Relaxed structures from a DFT study of a C vacancy near the interface of Al2O3 on 4H-SiC(0001)

They can include metastable forms and reference structures, such as a clean host or a free molecule. Learned potentials proposed many of the starting structures, and made any amorphous part.

A periodic cell (Al50C74H4O81Si75, charge -2), relaxed in r2SCAN:
284
Lattice="11.0974 0 0 -0.4268 11.0892 0 0.2194 0.2714 24.2736" pbc="T T T"
C 8.19 0.796 0.12
C 10.337 3.082 0.229
C 7.325 3.744 0.213
C 4.292 4.431 0.164
C 6.502 6.652 0.217
C 0.45 8.201 0.202
C 5.601 9.624 0.168
C 0.065 0.092 0.282
C 5.185 1.512 0.304
C 3.443 7.505 0.26
C 8.693 8.909 0.262
C 2.596 10.47 0.271
C 2.219 2.33 0.365
C 1.304 5.234 0.373
C 9.475 5.978 0.429
Si 6.496 0.262 0.805
Si 8.618 2.522 0.803
Si 5.618 3.265 0.844
Si 4.755 6.184 0.762
Si 6.906 8.396 0.795
Si 0.467 1.839 0.891
Si 7.747 5.448 0.91
Si 1.719 7.012 0.869
Si 3.938 9.201 0.89
Si 0.878 9.898 0.876
Si 9.012 10.681 0.861
Si 3.5 1.068 0.974
Si 2.646 4.046 0.996
Si 9.932 7.695 1.004
Si 10.722 4.745 1.069
C 6.484 0.297 2.716
C 8.616 2.527 2.729
C 5.616 3.266 2.741
C 4.758 6.222 2.683
C 6.925 8.435 2.71
C 3.91 9.205 2.75
C 3.483 1.057 2.812
C 0.501 1.807 2.778
C 2.628 4.014 2.827
C 7.754 5.472 2.789
C 1.776 6.971 2.76
C 0.918 9.933 2.754
C 9.034 10.668 2.753
C 10.74 4.753 2.896
C 9.907 7.704 2.854
Si 1.766 0.56 3.42
Si 9.88 1.304 3.404
Si 6.907 2.028 3.372
Si 3.925 2.788 3.436
Si 6.037 4.994 3.392
Si 3.071 5.748 3.4
Si 8.184 7.204 3.426
Si 5.197 7.943 3.36
Si 2.202 8.707 3.393
Si 10.314 9.443 3.428
Si 7.327 10.16 3.382
Si 4.356 10.91 3.408
Si 0.926 3.515 3.472
Si 9.02 4.242 3.454
Si 0.106 6.49 3.502
C 3.09 5.712 5.248
C 2.207 8.738 5.242
C 1.766 0.568 5.301
C 9.88 1.303 5.298
C 6.902 2.03 5.274
C 3.918 2.774 5.31
C 0.927 3.516 5.339
C 9.043 4.258 5.336
C 6.051 4.992 5.277
C 8.191 7.214 5.313
C 5.183 7.943 5.261
C 10.311 9.447 5.309
C 7.318 10.159 5.276
C 4.342 10.914 5.281
C 0.136 6.498 5.389
Si 6.464 0.301 5.918
Si 3.482 1.047 5.928
Si 0.489 1.794 5.949
Si 8.597 2.531 5.94
Si 5.629 3.271 5.923
Si 2.639 4.014 5.947
Si 7.748 5.49 5.942
Si 4.758 6.212 5.934
Si 6.881 8.433 5.924
Si 3.895 9.186 5.929
Si 0.923 9.927 5.941
Si 9.018 10.663 5.929
Si 10.768 4.771 5.985
Si 1.926 7.014 6
Si 9.916 7.716 5.968
C 6.429 0.275 7.8
C 3.465 1.038 7.806
C 0.467 1.799 7.828
C 8.581 2.526 7.825
C 5.625 3.256 7.806
C 2.631 3.939 7.823
C 7.735 5.503 7.821
C 4.681 6.197 7.785
C 9.919 7.723 7.839
C 6.856 8.427 7.804
C 3.814 9.147 7.787
C 0.879 9.983 7.817
C 8.991 10.662 7.811
C 10.765 4.782 7.859
Si 2.857 7.289 8.228
Si 8.121 0.785 8.438
Si 5.17 1.531 8.416
Si 2.193 2.26 8.444
Si 10.299 3.039 8.449
Si 4.319 4.491 8.415
Si 6.375 6.706 8.438
Si 8.576 8.924 8.448
Si 5.517 9.61 8.436
Si 2.599 10.404 8.429
Si 10.703 11.159 8.437
Si 7.314 3.787 8.452
Si 1.453 5.264 8.53
Si 9.462 6.011 8.464
Si 0.596 8.233 8.53
C 8.085 0.778 10.34
C 5.155 1.546 10.295
C 10.244 2.989 10.334
C 4.296 4.471 10.323
C 9.431 6.01 10.344
C 6.41 6.701 10.334
C 3.342 7.415 10.309
C 8.529 8.938 10.33
C 10.692 11.128 10.328
C 2.178 2.265 10.365
C 7.302 3.798 10.374
C 5.528 9.635 10.353
C 2.572 10.423 10.352
C 1.293 5.168 10.454
C 0.43 8.194 10.45
Si 0.451 1.766 10.907
Si 8.527 2.501 10.895
Si 5.597 3.268 10.904
Si 4.672 6.232 10.882
Si 3.801 9.111 10.9
Si 8.965 10.654 10.905
Si 6.365 0.271 10.963
Si 3.467 1.052 10.953
Si 2.6 3.986 10.959
Si 10.662 4.722 10.97
Si 7.741 5.553 11.031
Si 1.704 6.909 10.998
Si 9.818 7.737 10.987
Si 6.816 8.416 10.988
Si 0.873 9.909 10.986
H 0.478 1.716 12.386
H 4.647 6.189 12.388
O 9.047 10.735 12.549
O 6.152 0.31 12.604
O 3.627 1.14 12.645
O 8.412 2.438 12.571
O 5.606 3.188 12.588
O 2.779 3.99 12.649
O 10.527 4.671 12.557
O 6.858 8.298 12.597
O 3.687 9.216 12.589
O 7.941 5.717 12.675
O 1.781 6.854 12.688
O 9.69 7.905 12.655
O 0.875 9.786 12.659
Al 4.219 10.782 13.437
Al 4.026 2.91 13.541
Al 8.056 7.431 13.549
Al 9.528 1.054 13.743
Al 6.88 2.366 13.747
Al 9.323 4.096 13.672
Al 2.03 8.488 13.651
Al 10.1 9.448 13.695
Al 2.55 5.436 13.904
O 10.296 2.619 14.155
O 10.4 11.119 14.462
O 7.931 1.035 14.607
O 5.141 1.984 14.649
O 7.713 3.771 14.605
O 8.634 8.93 14.632
O 2.721 10.116 14.608
O 3.931 4.407 14.729
O 2.896 7.093 14.737
O 0.458 8.794 14.774
Al 1.047 10.984 14.801
O 1.984 1.621 14.88
Al 0.695 2.785 15.04
O 1.265 4.538 14.956
O 9.745 5.218 15.073
O 5.137 10.467 15.134
O 7.602 6.822 15.254
Al 7.931 5.14 15.731
Al 6.67 11.175 15.775
Al 0.139 5.487 15.959
Al 3.815 9.611 16.059
Al 4.725 1.373 16.232
Al 8.125 8.385 16.229
Al 4.428 4.395 16.408
Al 2.837 7.162 16.484
O 10.953 2.404 16.642
O 0.964 6.894 16.608
Al 0.363 8.623 16.593
O 0.58 10.646 16.606
O 6.212 4.387 16.768
O 4.534 8.004 16.832
O 6.379 1.374 16.901
O 2.312 8.875 16.869
O 7.35 10.019 16.91
O 3.468 11.116 17.032
O 4.032 2.773 17.127
O 9.691 8.46 17.154
O 8.856 5.062 17.333
O 3.244 5.537 17.272
Al 0.226 0.922 17.503
O 0.329 4.721 17.634
Al 6.834 2.946 17.682
Al 10.022 3.579 17.747
O 7.282 7.451 17.733
Al 1.914 10.444 17.846
O 8.515 2.617 18.064
Al 5.617 7.78 18.217
O 1.823 1.103 18.351
Al 1.865 5.175 18.408
Al 8.634 6.478 18.365
O 9.653 11.248 18.526
Al 3.258 2.113 18.566
O 0.575 9.061 18.621
Al 7.114 10.319 18.688
O 5.537 9.485 18.896
Al 9.898 9.069 18.978
O 2.362 3.559 19.194
O 10.591 2.671 19.26
Al 9.146 1.477 19.39
O 6.161 3.46 19.358
O 9.821 7.236 19.421
O 2.674 10.024 19.362
O 4.589 1.195 19.473
O 5.355 6.46 19.527
O 7.36 0.819 19.555
O 8.187 9.308 19.612
O 1.692 6.441 19.681
Al 4.297 10.476 19.667
O 8.129 5.513 19.776
Al 1.782 8.423 19.828
Al 6.47 5.115 19.949
Al 0.992 2.85 20.107
Al 5.921 2.046 20.451
O 3.395 8.143 20.58
Al 9.437 6.285 20.926
O 10.214 9.713 20.929
O 1.517 1.375 21.018
Al 4.427 6.907 21.08
O 9.617 1.163 21.189
O 0.686 4.188 21.194
Al 1.513 5.816 21.43
Al 8.533 9.195 21.411
O 4.528 10.332 21.429
Al 11.156 0.27 21.479
O 1.373 9.074 21.52
O 4.43 2.56 21.597
O 3.428 5.474 21.596
O 11.027 6.846 21.73
O 8.295 7.405 21.71
O 7.213 2.346 21.788
O 6.453 5.15 21.786
O 5.748 7.889 21.848
O 9.259 4.695 22.017
Al 3.033 9.341 22.033
O 7.286 10.37 21.962
Al 2.979 1.451 22.114
Al 8.274 0.953 22.387
Al 7.667 3.961 22.527
Al 0.011 8.512 22.545
Al 5.771 9.608 22.484
Al 3.948 4.068 22.617
Al 6.899 6.792 22.571
Al 10.855 4.214 22.749
O 2.754 10.968 23.01
O 0.389 0.391 23.128
O 3.533 8.031 23.096
O 9.39 9.154 23.113
O 2.601 2.829 23.157
O 1.239 5.271 23.216
H 5.381 1.774 23.484
H 9.75 6.299 23.615

A periodic cell (Al50C74H4O81Si75, charge -1, net moment 1 μB), relaxed in r2SCAN:
284
Lattice="11.0974 0 0 -0.4268 11.0892 0 0.2194 0.2714 24.2736" pbc="T T T"
C 8.17 0.773 0.121
C 10.319 3.054 0.214
C 7.308 3.726 0.21
C 4.274 4.417 0.168
C 6.48 6.637 0.218
C 0.431 8.184 0.206
C 5.575 9.606 0.182
C 0.051 0.063 0.294
C 5.167 1.495 0.312
C 3.422 7.49 0.271
C 8.67 8.891 0.259
C 2.579 10.453 0.288
C 2.205 2.312 0.37
C 1.285 5.214 0.371
C 9.453 5.957 0.422
Si 6.476 0.243 0.808
Si 8.599 2.498 0.791
Si 5.6 3.25 0.841
Si 4.734 6.17 0.763
Si 6.884 8.379 0.796
Si 0.452 1.814 0.884
Si 7.724 5.43 0.903
Si 1.697 6.993 0.869
Si 3.913 9.181 0.91
Si 0.867 9.87 0.896
Si 8.993 10.659 0.86
Si 3.483 1.049 0.982
Si 2.628 4.03 0.996
Si 10.698 4.717 1.05
Si 9.908 7.677 0.991
C 6.462 0.275 2.725
C 8.593 2.499 2.72
C 5.596 3.252 2.745
C 4.733 6.208 2.693
C 6.903 8.418 2.716
C 3.466 1.034 2.822
C 0.486 1.776 2.776
C 2.61 3.996 2.832
C 7.726 5.455 2.786
C 1.746 6.939 2.768
C 9.879 7.686 2.839
C 3.88 9.177 2.784
C 0.914 9.894 2.786
C 9.018 10.645 2.756
C 10.71 4.715 2.875
Si 1.753 0.529 3.427
Si 9.863 1.281 3.397
Si 6.884 2.009 3.366
Si 3.907 2.767 3.432
Si 8.986 4.214 3.429
Si 6.01 4.982 3.391
Si 3.046 5.73 3.402
Si 8.162 7.186 3.417
Si 5.181 7.927 3.367
Si 2.179 8.648 3.447
Si 10.298 9.417 3.429
Si 7.312 10.143 3.383
Si 4.336 10.886 3.418
Si 0.904 3.487 3.458
Si 0.059 6.454 3.464
C 1.761 0.526 5.312
C 9.866 1.284 5.295
C 6.874 2.016 5.272
C 3.902 2.752 5.308
C 0.906 3.488 5.329
C 8.987 4.223 5.308
C 6.014 4.992 5.29
C 3.07 5.687 5.263
C 0.048 6.437 5.322
C 8.168 7.2 5.309
C 5.177 7.936 5.277
C 10.305 9.419 5.313
C 7.31 10.149 5.283
C 4.322 10.887 5.3
C 2.182 8.62 5.353
Si 6.456 0.292 5.918
Si 3.469 1.033 5.93
Si 0.48 1.763 5.941
Si 8.572 2.506 5.928
Si 5.607 3.265 5.919
Si 2.625 3.989 5.929
Si 10.696 4.718 5.935
Si 7.721 5.479 5.928
Si 4.73 6.223 5.933
Si 9.895 7.687 5.947
Si 6.882 8.428 5.928
Si 3.892 9.161 5.941
Si 9.018 10.645 5.927
Si 0.921 9.878 5.958
Si 1.778 6.804 6.05
C 6.458 0.314 7.803
C 3.468 1.073 7.811
C 0.481 1.772 7.821
C 8.564 2.514 7.815
C 5.604 3.294 7.805
C 2.606 4.018 7.807
C 10.658 4.701 7.805
C 7.714 5.507 7.809
C 4.667 6.271 7.823
C 9.959 7.695 7.822
C 6.895 8.443 7.818
C 3.929 9.244 7.827
C 0.935 9.902 7.836
C 9.021 10.656 7.812
Si 1.271 5.324 8.296
Si 8.148 0.792 8.439
Si 5.181 1.562 8.423
Si 2.186 2.305 8.443
Si 10.277 2.995 8.432
Si 7.31 3.791 8.449
Si 4.3 4.531 8.431
Si 9.444 5.997 8.44
Si 8.63 8.92 8.447
Si 10.741 11.122 8.443
Si 6.418 6.731 8.46
Si 3.312 7.587 8.465
Si 0.678 8.123 8.547
Si 5.62 9.683 8.469
Si 2.626 10.447 8.457
C 8.127 0.796 10.339
C 5.183 1.573 10.299
C 10.275 3.003 10.315
C 4.328 4.511 10.327
C 1.334 5.25 10.312
C 9.46 6.021 10.315
C 6.465 6.72 10.35
C 8.584 8.949 10.328
C 10.735 11.136 10.33
C 2.198 2.305 10.355
C 7.327 3.813 10.368
C 3.463 7.477 10.391
C 0.489 8.198 10.431
C 5.597 9.679 10.381
C 2.618 10.45 10.371
Si 0.478 1.785 10.903
Si 8.561 2.52 10.891
Si 5.622 3.294 10.912
Si 2.616 4.041 10.917
Si 10.709 4.754 10.915
Si 4.76 6.243 10.948
Si 9.006 10.669 10.911
Si 6.412 0.319 10.984
Si 3.491 1.095 10.956
Si 7.793 5.556 11.029
Si 1.759 6.938 10.984
Si 9.867 7.739 10.979
Si 6.879 8.438 11.002
Si 3.886 9.189 10.974
Si 0.916 9.917 10.984
H 0.506 1.735 12.38
H 4.735 6.182 12.443
O 10.606 4.687 12.507
O 6.189 0.393 12.623
O 3.634 1.191 12.64
O 8.438 2.457 12.558
O 5.616 3.225 12.59
O 2.775 4.049 12.613
O 9.741 7.912 12.642
O 6.914 8.296 12.605
O 3.761 9.294 12.633
O 0.905 9.755 12.643
O 9.076 10.752 12.551
O 8.022 5.703 12.671
O 1.837 6.871 12.66
Al 4.023 2.945 13.538
Al 4.248 10.872 13.482
Al 9.356 4.152 13.63
Al 8.117 7.442 13.562
Al 9.56 1.083 13.745
Al 6.904 2.375 13.736
Al 2.022 8.513 13.684
Al 10.145 9.466 13.7
Al 2.547 5.459 13.907
O 10.32 2.659 14.131
O 10.451 11.149 14.439
O 7.962 1.053 14.611
O 5.132 1.976 14.63
O 7.737 3.788 14.584
O 8.683 8.935 14.63
O 2.721 10.165 14.621
O 3.933 4.424 14.72
O 2.887 7.119 14.739
O 0.469 8.797 14.784
O 2.014 1.683 14.888
Al 1.079 11.054 14.853
Al 0.702 2.823 15.046
O 1.269 4.573 14.957
O 9.763 5.265 15.037
O 5.151 10.499 15.149
O 7.616 6.838 15.243
Al 7.947 5.152 15.714
Al 6.693 11.204 15.784
Al 0.138 5.513 15.968
Al 3.823 9.636 16.072
Al 4.738 1.391 16.235
Al 8.138 8.399 16.227
Al 4.436 4.414 16.405
Al 2.841 7.183 16.492
O 10.949 2.41 16.631
O 0.971 6.911 16.626
Al 0.369 8.638 16.608
O 0.583 10.684 16.62
O 6.225 4.403 16.758
O 4.536 8.022 16.828
O 6.395 1.402 16.895
O 2.315 8.9 16.868
O 7.361 10.03 16.907
O 3.471 11.142 17.04
O 4.047 2.793 17.125
O 9.696 8.471 17.157
O 8.884 5.076 17.308
O 3.252 5.552 17.267
Al 0.225 0.954 17.543
O 0.341 4.722 17.631
Al 6.843 2.968 17.686
Al 10.033 3.585 17.747
O 7.287 7.456 17.721
Al 1.917 10.463 17.859
O 8.522 2.64 18.086
Al 5.624 7.787 18.212
O 1.833 1.123 18.373
Al 1.875 5.181 18.409
Al 8.64 6.483 18.356
O 9.65 11.243 18.536
Al 3.279 2.126 18.566
O 0.575 9.073 18.622
Al 7.118 10.322 18.689
O 5.539 9.491 18.895
Al 9.896 9.076 18.984
O 10.621 2.639 19.237
O 2.379 3.568 19.197
Al 9.146 1.478 19.399
O 6.155 3.466 19.356
O 9.821 7.239 19.419
O 2.678 10.026 19.366
O 4.598 1.196 19.473
O 5.356 6.465 19.519
O 7.366 0.821 19.556
O 8.182 9.304 19.612
O 1.691 6.444 19.681
Al 4.299 10.477 19.676
O 8.132 5.507 19.758
Al 1.779 8.426 19.831
Al 6.471 5.12 19.944
Al 1.013 2.837 20.102
Al 5.921 2.049 20.45
O 3.389 8.142 20.588
Al 9.432 6.282 20.921
O 10.203 9.705 20.938
O 1.514 1.365 21.037
Al 4.421 6.899 21.069
O 9.617 1.165 21.201
O 0.681 4.178 21.181
Al 1.503 5.811 21.427
Al 8.518 9.184 21.41
O 4.515 10.333 21.439
Al 11.152 0.262 21.488
O 1.365 9.075 21.521
O 4.424 2.554 21.602
O 3.421 5.47 21.597
O 11.019 6.84 21.732
O 8.28 7.392 21.703
O 7.206 2.339 21.789
O 6.449 5.145 21.78
O 5.732 7.882 21.853
O 9.251 4.684 22.009
Al 3.024 9.332 22.041
O 7.27 10.359 21.967
Al 2.984 1.435 22.122
Al 8.261 0.942 22.385
Al 7.659 3.954 22.521
Al -0.003 8.514 22.539
Al 5.754 9.599 22.492
Al 3.935 4.06 22.615
Al 6.886 6.784 22.569
Al 10.846 4.191 22.731
O 2.75 10.953 23.031
O 0.388 0.326 23.141
O 3.518 8.029 23.112
O 9.366 9.136 23.113
O 2.597 2.811 23.166
O 1.228 5.25 23.213
H 5.363 1.757 23.492
H 9.723 6.279 23.608

A periodic cell (Al50C74H4O81Si75, charge -1, net moment 1 μB), relaxed in r2SCAN:
284
Lattice="11.0974 0 0 -0.4268 11.0892 0 0.2194 0.2714 24.2736" pbc="T T T"
C 8.194 0.794 0.121
C 10.341 3.085 0.24
C 7.328 3.741 0.214
C 4.293 4.43 0.168
C 6.503 6.65 0.219
C 0.453 8.2 0.21
C 5.603 9.622 0.172
C 0.069 0.09 0.289
C 5.187 1.511 0.308
C 3.445 7.506 0.273
C 8.697 8.906 0.269
C 2.6 10.471 0.278
C 2.222 2.331 0.371
C 1.307 5.234 0.382
C 9.479 5.976 0.436
Si 6.5 0.261 0.802
Si 8.621 2.52 0.801
Si 5.62 3.264 0.842
Si 4.756 6.183 0.763
Si 6.91 8.394 0.792
Si 0.47 1.838 0.894
Si 7.749 5.445 0.906
Si 1.721 7.012 0.876
Si 3.94 9.202 0.894
Si 0.883 9.896 0.882
Si 9.015 10.679 0.861
Si 3.502 1.068 0.977
Si 2.649 4.048 1
Si 9.938 7.692 1.011
Si 10.726 4.747 1.079
C 6.488 0.297 2.716
C 8.618 2.525 2.731
C 5.616 3.265 2.744
C 4.759 6.221 2.691
C 6.93 8.433 2.71
C 3.483 1.058 2.818
C 0.504 1.805 2.784
C 2.629 4.019 2.838
C 7.755 5.469 2.788
C 1.779 6.971 2.776
C 3.913 9.207 2.759
C 0.923 9.928 2.765
C 9.039 10.666 2.757
C 10.744 4.757 2.913
C 9.915 7.697 2.869
Si 1.767 0.556 3.423
Si 9.882 1.302 3.404
Si 6.908 2.029 3.368
Si 3.924 2.789 3.436
Si 6.04 4.991 3.384
Si 3.072 5.752 3.408
Si 8.186 7.2 3.421
Si 5.204 7.944 3.352
Si 2.207 8.703 3.401
Si 10.316 9.44 3.432
Si 7.331 10.16 3.378
Si 4.36 10.915 3.403
Si 0.926 3.512 3.477
Si 9.02 4.24 3.45
Si 0.12 6.491 3.527
C 1.764 0.558 5.309
C 9.878 1.3 5.301
C 6.899 2.033 5.273
C 3.91 2.779 5.316
C 0.924 3.511 5.347
C 9.038 4.255 5.333
C 6.054 4.986 5.273
C 3.096 5.718 5.27
C 8.19 7.206 5.309
C 5.193 7.946 5.257
C 2.221 8.734 5.262
C 10.312 9.438 5.315
C 7.321 10.16 5.276
C 4.348 10.927 5.28
C 0.163 6.5 5.444
Si 6.471 0.308 5.913
Si 3.476 1.05 5.925
Si 0.486 1.785 5.95
Si 8.594 2.527 5.938
Si 5.622 3.268 5.919
Si 2.63 4.021 5.95
Si 7.747 5.483 5.934
Si 4.781 6.21 5.906
Si 6.891 8.436 5.917
Si 3.917 9.206 5.9
Si 0.923 9.913 5.942
Si 9.02 10.66 5.928
Si 10.756 4.757 5.989
Si 9.906 7.709 5.969
Si 1.983 7.03 6.055
C 6.434 0.289 7.797
C 3.45 1.045 7.804
C 0.465 1.774 7.83
C 8.559 2.512 7.825
C 5.6 3.263 7.804
C 2.592 4.006 7.831
C 7.716 5.486 7.814
C 4.729 6.207 7.78
C 9.845 7.703 7.834
C 6.854 8.433 7.8
C 3.87 9.192 7.778
C 0.89 9.893 7.822
C 8.992 10.654 7.812
C 10.69 4.725 7.857
Si 3.261 7.408 8.177
Si 8.122 0.783 8.441
Si 5.16 1.534 8.418
Si 2.175 2.283 8.447
Si 4.301 4.494 8.422
Si 6.418 6.71 8.443
Si 5.561 9.645 8.44
Si 2.588 10.407 8.431
Si 10.711 11.119 8.44
Si 10.269 2.999 8.454
Si 7.296 3.775 8.456
Si 1.29 5.287 8.521
Si 9.419 5.984 8.462
Si 0.484 8.11 8.517
Si 8.558 8.926 8.451
C 3.341 7.421 10.204
C 8.085 0.772 10.341
C 5.15 1.545 10.294
C 10.237 2.975 10.338
C 4.291 4.474 10.323
C 9.417 5.997 10.338
C 6.412 6.703 10.331
C 8.527 8.932 10.331
C 5.535 9.637 10.346
C 2.569 10.422 10.341
C 10.693 11.114 10.325
C 2.172 2.267 10.362
C 7.293 3.793 10.376
C 1.278 5.169 10.432
C 0.424 8.173 10.418
Si 0.448 1.755 10.909
Si 8.52 2.494 10.905
Si 5.591 3.264 10.913
Si 4.675 6.234 10.855
Si 3.807 9.127 10.88
Si 8.964 10.648 10.911
Si 6.365 0.274 10.966
Si 3.463 1.052 10.952
Si 2.591 3.987 10.954
Si 10.646 4.714 10.97
Si 7.733 5.545 11.039
Si 1.699 6.904 10.956
Si 9.809 7.721 10.985
Si 6.819 8.417 10.996
Si 0.87 9.89 10.968
H 0.484 1.7 12.386
H 4.592 6.273 12.351
O 6.147 0.301 12.601
O 3.62 1.126 12.638
O 8.405 2.435 12.574
O 5.592 3.183 12.591
O 2.771 3.991 12.64
O 10.521 4.668 12.555
O 1.828 6.864 12.632
O 9.694 7.893 12.646
O 6.856 8.298 12.601
O 3.694 9.193 12.557
O 0.874 9.736 12.628
O 9.047 10.729 12.55
O 7.927 5.722 12.673
Al 4.222 10.763 13.437
Al 4.009 2.891 13.552
Al 8.056 7.43 13.556
Al 2.016 8.476 13.644
Al 9.33 4.083 13.685
Al 10.117 9.434 13.697
Al 9.534 1.04 13.751
Al 6.878 2.364 13.758
Al 2.551 5.422 13.909
O 10.304 2.607 14.15
O 10.43 11.112 14.44
O 7.933 1.026 14.607
O 5.138 1.967 14.646
O 7.715 3.767 14.605
O 8.646 8.923 14.628
O 2.723 10.108 14.583
O 3.928 4.394 14.728
O 2.877 7.079 14.725
O 0.459 8.773 14.767
Al 1.067 11.004 14.82
O 2.006 1.639 14.868
Al 0.7 2.785 15.046
O 1.26 4.539 14.95
O 9.746 5.211 15.074
O 5.146 10.438 15.116
O 7.604 6.818 15.253
Al 7.927 5.136 15.739
Al 6.667 11.164 15.772
Al 0.137 5.483 15.966
Al 3.821 9.601 16.052
Al 4.724 1.378 16.241
Al 8.131 8.381 16.23
Al 4.429 4.392 16.411
Al 2.835 7.156 16.479
O 10.961 2.394 16.64
O 0.965 6.888 16.614
Al 0.367 8.617 16.592
O 0.587 10.653 16.601
O 6.217 4.379 16.764
O 4.532 7.993 16.823
O 2.312 8.873 16.849
O 6.381 1.368 16.896
O 7.352 10.012 16.907
O 3.47 11.109 17.012
O 4.033 2.773 17.133
O 9.696 8.46 17.151
O 8.86 5.056 17.334
O 3.243 5.531 17.267
Al 0.234 0.922 17.522
O 0.333 4.711 17.634
Al 6.84 2.938 17.684
Al 10.027 3.571 17.749
O 7.287 7.444 17.73
Al 1.923 10.438 17.841
O 8.522 2.608 18.065
Al 5.62 7.773 18.209
O 1.836 1.094 18.355
Al 1.867 5.172 18.41
Al 8.638 6.473 18.369
O 9.661 11.235 18.531
Al 3.262 2.114 18.578
O 0.581 9.061 18.617
Al 7.116 10.31 18.688
O 5.54 9.476 18.892
Al 9.901 9.07 18.977
O 2.363 3.558 19.2
O 10.603 2.654 19.255
O 2.69 10.005 19.347
Al 9.151 1.466 19.393
O 6.165 3.454 19.356
O 9.825 7.235 19.421
O 4.593 1.188 19.472
O 5.358 6.454 19.521
O 7.363 0.812 19.555
O 8.191 9.303 19.613
O 1.694 6.438 19.681
Al 4.305 10.47 19.669
O 8.134 5.509 19.78
Al 1.784 8.421 19.831
Al 6.474 5.11 19.948
Al 0.995 2.85 20.117
Al 5.925 2.041 20.452
O 3.388 8.133 20.598
Al 9.442 6.285 20.929
O 10.215 9.706 20.938
O 1.522 1.372 21.024
Al 4.432 6.897 21.07
O 9.623 1.158 21.193
O 0.687 4.188 21.202
Al 1.518 5.816 21.433
Al 8.534 9.19 21.412
O 4.527 10.327 21.431
Al 11.163 0.264 21.484
O 1.374 9.089 21.521
O 4.432 2.556 21.6
O 3.431 5.47 21.599
O 11.033 6.847 21.734
O 8.297 7.402 21.715
O 7.216 2.341 21.79
O 6.453 5.145 21.786
O 5.745 7.882 21.85
O 9.262 4.696 22.024
Al 3.035 9.336 22.039
O 7.287 10.364 21.967
Al 2.984 1.448 22.119
Al 8.276 0.948 22.385
Al 7.67 3.958 22.525
Al 0.013 8.515 22.544
Al 5.771 9.602 22.484
Al 3.953 4.065 22.617
Al 6.899 6.787 22.57
Al 10.857 4.218 22.755
O 2.762 10.967 23.021
O 0.398 0.387 23.135
O 3.532 8.037 23.113
O 9.393 9.15 23.122
O 2.607 2.827 23.165
O 1.241 5.273 23.226
H 5.38 1.773 23.488
H 9.761 6.299 23.623
